Computed values

1. Y₃GeTe₂ (#12): HSE electronic density of states near the Fermi level (within about 0.4 eV) 0.295 states/eV per atom